Within r²SCAN, Sn2TiBiO6 (Fm-3m) (remark: doubtful: it includes the strain energy of another functional's geometry) is found to have an E_f of -1.5 eV/atom.
AuLiAl4 (Cccm) was studied in PET-OMat-S (machine-learned potential), where its E_f equals -0.2 eV/atom.
Within rev-vdW-DF2, tetragonal Sn5Cd3O8 (P4mm, tetragonal) is found to have an E_f of -1.2 eV/atom.
Within PBEsol, cubic ordered Hf0.75Ti0.25N (Pm-3m, cubic) is found to have an E_f of -2.0 eV/atom.
Within PET-OMat-S (machine-learned potential), ZrTiN2 (R-3m) is found to have an E_f of -1.8 eV/atom.
Within r²SCAN, cubic MnSe (F-43m, cubic) (spins ferromagnetic) is found to have an E_f of -0.9 eV/atom. As measured, MnSe (Fm-3m) has a formation enthalpy of -172 kJ/mol.
Within PBE, orthorhombic Mg2Cd3Hg3Se8 (P222, orthorhombic) is found to have an E_f of -0.6 eV/atom.
Within SevenNet-0 (machine-learned potential), trigonal Sc3C2I (P-3m1, trigonal) is found to have an E_f of -0.8 eV/atom.
Within SevenNet-0 (machine-learned potential), hexagonal NaGaS2 (P-6m2, hexagonal) (remark: doubtful: it includes the strain energy of another functional's geometry) is found to have an E_f of -0.2 eV/atom.
Cs2AuPBr6 (P4/mmm) was studied in SevenNet-l3i5 (machine-learned potential), where its E_f equals -0.9 eV/atom.
Within RPBE, cubic perovskite PbSnO3 (Pm-3m, cubic) (remark: doubtful: it includes the strain energy of another functional's geometry) is found to have an E_f of -1.2 eV/atom.
TiZr2WSi4 (Pmm2) was studied in TPSS (remark: doubtful: it includes the strain energy of another functional's geometry), where its E_f equals -0.4 eV/atom.
Pb3Ge3STe5 (Pmmm) was studied in r²SCAN, where its E_f equals -0.2 eV/atom.
Li5Bi (R32) was studied in PET-MAD-S 1.6 (machine-learned potential), where its E_f equals -0.3 eV/atom.
cubic Rb2WCl6 (Fm-3m, cubic) was studied in PW91, where its E_f equals -1.4 eV/atom. As measured, Rb2WCl6 (Fm-3m) has a formation enthalpy of -1429 kJ/mol, or -1.646 eV/atom (single crystal, 298 K).
orthorhombic TaTiSi2 (Cmmm, orthorhombic) was studied in LDA (remark: doubtful: it includes the strain energy of another functional's geometry), where its E_f equals -0.4 eV/atom.